DFT results

[r2SCAN] SnGa2Te (I-42d): ion-clamped dielectric constant (r²SCAN) = 16.24
[r2SCAN] SnHfO4 (Cmmm): ion-clamped dielectric constant (r²SCAN) = 4.17
[r2SCAN] sodium sulfate (Fd-3m): ion-clamped dielectric constant (r²SCAN) = 2.32
[r2SCAN] Cd3TeO6 (R-3): ion-clamped dielectric constant (r²SCAN) = 4.12
[r2SCAN] Ti3Y4O12 (P1): ion-clamped dielectric constant (r²SCAN) = 4.68
[r2SCAN] ScAgSeS (R3m): ion-clamped dielectric constant (r²SCAN) = 8.02
[r2SCAN] AlIn2N3 (Cmc2_1): ion-clamped dielectric constant (r²SCAN) = 6.09
[r2SCAN] orthorhombic calcium zirconate (Pnma): ion-clamped dielectric constant (r²SCAN) = 4.27
[r2SCAN] Tl2Te3O7 (P-1): ion-clamped dielectric constant (r²SCAN) = 4.70
[r2SCAN] Na2WO4 (Fd-3m): ion-clamped dielectric constant (r²SCAN) = 2.73
[r2SCAN] irarsite (IrAsS) (P2_13): ion-clamped dielectric constant (r²SCAN) = 13.84
[r2SCAN] ordered MgSn0.5Ge0.5P2 (I-4): ion-clamped dielectric constant (r²SCAN) = 8.27
[r2SCAN] GeSe2O8 (C2/c): ion-clamped dielectric constant (r²SCAN) = 2.94
[r2SCAN] BeLiN (P2_1/c): ion-clamped dielectric constant (r²SCAN) = 4.11
[r2SCAN] SbSiTe3 (R-3): ion-clamped dielectric constant (r²SCAN) = 15.14
[r2SCAN] GaGeTe (R-3m): ion-clamped dielectric constant (r²SCAN) = 10.28